Calculated properties

When Na3PtRh3O8 (space group R-3m) is calculated with r2SCAN meta-GGA, the electron mass m* in the basal (ab) plane is 1.4 m0 and the conduction-band effective mass along c is 1.4 m0.

We ran r²SCAN+rVV10 on RbLaCdTe3 (space group Cmcm, No. 63) and found that its electron m* (∥ a) is 0.35 m0, its conduction-band effective mass along c is 0.88 m0 and its effective electron mass in the b direction is 1.0 m0.

When PrNdO2Br2 (space group P4mm) is calculated with r²SCAN+rVV10, the electron mass m* in the basal (ab) plane is 0.42 m0 and the conduction-band effective mass along c is 0.82 m0.

We ran r2SCAN meta-GGA on Co2Sn3Te3 (space group R-3) and found that its electron mass m* in the basal (ab) plane is 1.5 m0 and its conduction-band effective mass along c is 1.2 m0.

When CsPt2Se3 (space group R-3m, No. 166) is calculated with r²SCAN+rVV10, the electron mass m* in the basal (ab) plane is 0.34 m0 and the conduction-band effective mass along c is 0.82 m0.

We ran r2SCAN meta-GGA on BaCeTcN4 (space group P21/m, No. 11) and found that its conduction-band effective mass along c is 1.2 m0, its effective electron mass in the b direction is 2.0 m0 and its conduction-band effective mass along the bc-plane normal is 5.0 m0.

When Ca3MnO4 (space group Pmmm, No. 47) is calculated with r²SCAN+U, the effective electron mass in the b direction is 0.63 m0, the electron m* (∥ a) is 0.90 m0 and the conduction-band effective mass along c is 0.96 m0.

When Ag2PdPt3S8 (space group P2/m, No. 10) is calculated with r2SCAN meta-GGA, the electron effective mass at 12° from [101] is 0.25 m0, the effective electron mass in the b direction is 0.45 m0 and the electron effective mass at 7° from [10−1] is 0.89 m0.

We ran r²SCAN+rVV10 on C12H17BrO2 (space group P-1) and found that its electron effective mass at 20° from [1−1−1] is 9.4 m0 and its electron effective mass at 12° from [1−11] is 20 m0.

When ThTe2I2 (space group C2/m) is calculated with r²SCAN+rVV10, the me* (34° from [100]) is 0.16 m0, the effective electron mass at 34° to the ab-plane normal is 2.8 m0 and the effective electron mass in the b direction is 3.6 m0.

We ran r2SCAN meta-GGA on Li2CrO4·2H2O (space group P212121) and found that its effective electron mass in the b direction is 4.9 m0 and its electron m* (∥ a) is 20 m0.

When MgTiMoO6 (space group P42nm) is calculated with r2SCAN meta-GGA, the electron mass m* in the basal (ab) plane is 2.5 m0 and the conduction-band effective mass along c is 1.2 m0.

We ran r2SCAN meta-GGA on LaGdO3 (space group Pnma, No. 62) and found that its electron m* (∥ a) is 5.3 m0, its effective electron mass in the b direction is 6.7 m0 and its conduction-band effective mass along c is 11 m0.

We ran r²SCAN+rVV10 on RbLiCdCl4 (space group P21/m, No. 11) and found that its effective electron mass in the b direction is 0.48 m0, its electron effective mass at 11° from [101] is 0.55 m0 and its electron effective mass at 5° from [10−1] is 0.59 m0.

We ran r2SCAN meta-GGA on Sr2SnF8 (space group C2/m, No. 12) and found that its effective electron mass in the b direction is 0.67 m0, its effective electron mass at 28° to the ab-plane normal is 0.73 m0 and its electron effective mass at 7° from [10−1] is 0.99 m0.

When CaMg5Sb4 (space group P-3m1, No. 164) is calculated with r²SCAN+rVV10, the electron mass m* in the basal (ab) plane is 0.24 m0 and the conduction-band effective mass along c is 1.1 m0.

We ran r²SCAN+rVV10 on TlCuThSe3 (space group Cmcm, No. 63) and found that its electron m* (∥ a) is 0.62 m0, its effective electron mass in the b direction is 1.5 m0 and its conduction-band effective mass along c is 5.2 m0.

When CsBS3O11 (space group P21/c, No. 14) is calculated with r2SCAN meta-GGA, the effective electron mass at 4° to the ab-plane normal is 0.76 m0, the effective electron mass in the b direction is 0.82 m0 and the me* (4° from [100]) is 0.84 m0.

When C13H22O2 (space group P21, No. 4) is calculated with r²SCAN+rVV10, the effective electron mass in the b direction is 1.5 m0, the effective electron mass at 21° to the a* axis is 4.2 m0 and the electron effective mass at 16° from [10−1] is 14 m0.

We ran r²SCAN+U on Sr2VMoO6 (space group Fmm2, No. 42) and found that its effective electron mass in the b direction is 0.41 m0, its electron m* (∥ a) is 3.5 m0 and its conduction-band effective mass along c is 46 m0.

When Sr2GdMoO6 (space group P21/c, No. 14) is calculated with r²SCAN+U, the electron effective mass at 26° from [101] is 1.6 m0, the effective electron mass in the b direction is 1.8 m0 and the electron effective mass at 9° from [10−1] is 1.9 m0.

When ScPaCl6 (space group C2/m, No. 12) is calculated with r²SCAN+rVV10, the electron effective mass at 2° from [101] is 0.30 m0 and the electron effective mass at 2° from [10−1] is 9.6 m0.

We ran r²SCAN+U on Ca3Ti2Si4O14 (space group C2/c, No. 15) and found that its conduction-band effective mass along c is 2.0 m0 and its effective electron mass in the b direction is 21 m0.

We ran r²SCAN+U on SrMn3O(PO4)3 (space group P21/m, No. 11) and found that its effective electron mass in the b direction is 0.57 m0 and its electron m* (∥ a) is 26 m0.